Calculated properties

formula	space group	method	result
Na2Cu(CO3)(PO4)	P21/m, No. 11	r2SCAN	modulus of the copper nuclear quadrupole coupling e²Qq/h 22.4 MHz; highest ν_NQR(Cu) 11.6 MHz; carbon electric field gradient (V_zz) 2.93 ×10²¹ V/m²; η of the EFG at C 0.34; phosphorus electric field gradient (V_zz) 0.49 ×10²¹ V/m²; η of the EFG at P 0.12
Y2RhAgGa4	Amm2, No. 38	r2SCAN	product of resistivity and electron mean free path along the least favourable axis 22.0 ×10⁻¹⁶ Ω m²
Mg30ZnCoO32	P4/mmm, No. 123	r²SCAN+U	average Mg Bader charge 1.74 e; average Zn Bader charge 1.30 e; average Co Bader charge 1.32 e; average O Bader charge -1.72 e
CsGd2F7	Cmmm, No. 65	r2SCAN	critical temperature for antiferromagnetic order 0.85 K; magnetic ordering temperature in the mean-field approximation 1.5 K; Curie-Weiss temperature θ_CW -0.96 K; magnon bandwidth 0.13 meV; speed of the fastest magnons 0.045 km s⁻¹; slowest magnon speed 0.02 km s⁻¹
C2H13B11KNO	C2/m, No. 12	r²SCAN+rVV10	energy above the convex hull 202 meV/atom; E_coh 4.59 eV per atom; ρ_calc 1.36 g/cc
YRhCu4	Cmmm, No. 65	r2SCAN	G 59.8 GPa; elastic modulus 157 GPa; negative ratio of transverse to axial strain 0.31; ρ_calc 8.33 g/cc; bulk modulus 141 GPa; universal anisotropic index 0.13
LiTl2GaI4	P2/m, No. 10	r²SCAN+SOC	energy separation of the spin-split valence bands 0.00 meV; valence-band spin-splitting strength α_v 0.00 eV Å; CB spin splitting 0.00 meV; spin-splitting parameter α of the conduction band 0.00 eV Å
Fr2NaMnAs2	Ibam, No. 72	HSE06	computed energy gap for one spin direction 1.95 eV
AgPtTe4	P2/m	r²SCAN+rVV10	occupation n_5p per Te atom 4.2; barycentre of the filled part of the Te 5p band referenced to the Fermi energy -3.46 eV
Ti2TaW6	C2/m, No. 12	r2SCAN	NN Ti–W separation 2.72 Å; distance between nearest tungsten atoms 2.72 Å; NN Ta–W separation 2.74 Å
YMg11Pt	C2/m, No. 12	r2SCAN	product of resistivity and electron mean free path along the least favourable axis 16.6 ×10⁻¹⁶ Ω m²
Ir2Ga	Cmc21, No. 36	r2SCAN	DOS at the Fermi level 0.79 per eV per atom
YAg2Sn2	P4/nmm	r2SCAN	computed band gap including spin-orbit coupling 0.00 eV
Mg6Ag5Bi	Immm, No. 71	r2SCAN	NN Mg–Ag separation 2.81 Å; NN Mg–Bi separation 3.03 Å
Ca2Cu2Ga	C2/c, No. 15	r2SCAN	calcium electric field gradient (V_zz) 1.88 ×10²¹ V/m²; η of the EFG at Ca 0.68; modulus of the calcium nuclear quadrupole coupling e²Qq/h 1.85 MHz; highest ν_NQR(Ca) 0.378 MHz; copper electric field gradient (V_zz) 6.50 ×10²¹ V/m²; η of the EFG at Cu 0.07
langasite-type La3Ga5GeO14	-	r2SCAN	occupation n_2p per O atom 4.9; VBM-referenced center of mass of the occupied O 2p partial DOS -1.77 eV
Cs2CaU2O7	I4/mmm, No. 139	r²SCAN+U	CBM effective mass 5.30 m_0
Rb3YF6	I4/mmm, No. 139	r2SCAN	avg. Bader vol. (Rb) 30.0 Å3; avg. Bader vol. (Y) 12.2 Å3; avg. Bader vol. (F) 19.7 Å3
RbMg2Cd2As3	R-3m, No. 166	r²SCAN+rVV10	ab-plane effective electron mass 0.067 m_0; m_e* along c 0.18 m_0
C15H16ClCuN3O2	P-1, No. 2	r²SCAN+rVV10	energy above the convex hull 223 meV/atom; E_coh 4.85 eV per atom; ρ_calc 1.71 g/cc
La6NbO12	R-3, No. 148	r2SCAN	enthalpy of formation -3.48 eV per atom
NiRh2InC	P4/mmm, No. 123	r2SCAN	PDOS(E_F) of nickel 3d orbitals per eV per atom of Ni 0.96; PDOS(E_F) of rhodium 4d orbitals per eV per atom of Rh 0.70; PDOS(E_F) of indium 5s orbitals per eV per atom of In 0.011; PDOS(E_F) of indium 5p orbitals per eV per atom of In 0.36; PDOS(E_F) of carbon 2p orbitals per eV per atom of C 0.36
Zn3Mn3O8	C2/m, No. 12	r²SCAN+U	avg. Bader vol. (Zn) 10.0 Å3; avg. Bader vol. (Mn) 7.4 Å3; avg. Bader vol. (O) 11.9 Å3
BaYOsO6	P312, No. 149	r2SCAN	absolute value of the spin moment μ_S at the Os site (SOC included) 0.38 μB; net spin magnetisation including spin-orbit coupling 0.92 μB per formula unit
V6Mo	R-3, No. 148	r2SCAN	reflectance at 450 nm 52 %; reflectance at 550 nm 56 %; reflectance at 633 nm 56 %; reflectance at 650 nm 56 %
Co2CrTe6	R3	r2SCAN	d ln M/d ln V 3.32; bulk modulus 57.1 GPa
Bi3Se4	C2/m, No. 12	r²SCAN+rVV10	imaginary part of the interband dielectric function at 3 eV 19; imaginary part of the interband dielectric function at 5 eV 7.7
Ba6IrSb2	P21/c, No. 14	r²SCAN+rVV10	enthalpy of formation -0.78 eV per atom
YHPo	P-6m2, No. 187	r2SCAN	computed direct band gap with SOC 1.37 eV
Bi2ReO6	Aea2, No. 41	r2SCAN	occupation n_6s per Bi atom 1.8; barycentre of the filled part of the Bi 6s band referenced to the Fermi energy -9.99 eV; occupation n_6p per Bi atom 1.3; barycentre of the filled part of the Bi 6p band referenced to the Fermi energy -5.33 eV; occupation n_5d per Re atom 4.1; barycentre of the filled part of the Re 5d band referenced to the Fermi energy -6.18 eV
PdPtS4	C2/m, No. 12	r²SCAN+rVV10	effective mass of electrons in the layer plane 0.48 m_0; electron effective mass m_n* (density of states) 1.1 m_0; effective conduction band density of states (300 K) 2.9e+19 cm⁻³; gap to the next-higher conduction band 0.56 eV; hole mass 1.5 m_0; in-plane hole effective mass m*_h,∥ 1.4 m_0
Li6U2ZrN6	P-31m	r2SCAN	modulus of the zirconium nuclear quadrupole coupling e²Qq/h 16.0 MHz; highest ν_NQR(Zr) 4.79 MHz; nitrogen electric field gradient (V_zz) 1.07 ×10²¹ V/m²; η of the EFG at N 0.86; modulus of the nitrogen nuclear quadrupole coupling e²Qq/h 0.531 MHz; highest ν_NQR(N) 0.513 MHz